Computed values

* CoPtZn2 (space group Fm-3m), (110) surface, 8.3 Å film: r²SCAN work function 4.65 eV
* SnSr<sub>2</sub>O<sub>4</sub> (space group Cmce), Nb on the Sn site (NbSn), 1-in-4 replacement: r²SCAN (remark: doubtful) maximum atom-resolved spin moment 0.535 μB
* ordered In<sub>0.6</sub>Al<sub>0.4</sub>As<sub>0.2</sub>Sb<sub>0.8</sub> (space group Imm2), neutral antisite Sb on the In sublattice (SbIn) (site 3 of 3), 30-atom cell, chemical potentials of the pure elements: r²SCAN E<sub>form</sub> 1.86 eV
* (11-20)-oriented AlCu<sub>3</sub>Ni surface (space group R3m), 6.5-Å-thick slab: r²SCAN density of states within about 0.2 eV of the Fermi energy 0.505 states/eV per atom, DOS spin polarization near E<sub>F</sub> -21.50 %, maximum atom-resolved spin moment 0.504 μB
* Ga<sub>4</sub>ZnCu<sub>3</sub>Ca<sub>2</sub> (space group P-4m2), neutral antisite Ga on the Cu sublattice (GaCu) (4-fold site), 30-atom cell, chemical potentials of the pure elements: r²SCAN E<sub>form</sub> -0.47 eV
* (110)-oriented AuPt<sub>3</sub> surface (space group Pmmm), 6.9-Å-thick slab: GGA-PBEsol (remark: doubtful) density of states within about 0.2 eV of the Fermi energy 1.744 states/eV per atom
* Hf2Se3Te (space group Pm), neutral O interstitial, 24-atom cell: HISS+SOC computed widest band gap in the vicinity of the Fermi level 1.075 eV, computed electronic gap between occupied and empty levels 1.075 eV
* 2Ha-TaSe<sub>2</sub>, Sn on the Se site (SnSe), 1-in-16 replacement: r²SCAN (remark: doubtful: the cells may differ in a second way, such as a distortion that only some of them made, so their differences needn't come from the stated change) density of states within about 0.4 eV of the Fermi energy 0.534 states/eV per atom
* tetragonal zircon BiVO4 (space group I41/amd), Ni substituting for Bi, 1 in 8: BEEF-vdW net magnetic moment of the simulation cell (spin only) 2.999 μB, maximum atom-resolved spin moment 1.771 μB
* Al<sub>12</sub>MoNb<sub>2</sub> (space group Cm): r²SCAN crystal density 4.070 g/cc, avg. NN distance r<sub>NN</sub> 2.650 Å, cell length a 5.311 Å, lattice parameter b 17.95 Å, lattice parameter c 5.254 Å, conventional unit-cell parameter β 99.46 degrees
* Nb3WAl2C2 (space group P3m1), neutral Al vacancy (next to 6 Al and 6 Nb), 32-atom cell, from the pure elements: r²SCAN E<sub>form</sub> 3.26 eV
* Cu<sub>3</sub>BeSe<sub>2</sub>Te<sub>2</sub> (space group C2): r²SCAN density of states within about 0.4 eV of the Fermi energy 0.577 states/eV per atom, ΔE<sub>mix</sub> vs. I-42d Be<sub>2</sub>SeTe and I-42d Cu<sub>2</sub>SeTe 18.25 meV/atom
* (11-20)-oriented Mg<sub>2</sub>SrF<sub>6</sub> surface (space group P-31m), 10.5-Å-thick slab: r²SCAN (remark: doubtful: it includes the strain energy of another functional's geometry) surface energy σ 0.79 J m-2
* Ag<sub>4</sub>Au<sub>3</sub>, (001)-oriented film, thickness ≈ 12 Å, Hg substituted for the outermost Ag: r²SCAN density of states within about 0.2 eV of the Fermi energy 0.260 states/eV per atom
* Ti<sub>2</sub>HfO<sub>6</sub> (space group P1), neutral Li interstitial (Li<sub>i</sub>), 36-atom simulation cell: r²SCAN+rVV10 net magnetic moment of the simulation cell (spin only) 1 μB, maximum atom-resolved spin moment 0.407 μB
* Ta<sub>2</sub>Te<sub>3</sub>, ultrathin sheet: r²SCAN+SOC work function 4.72 eV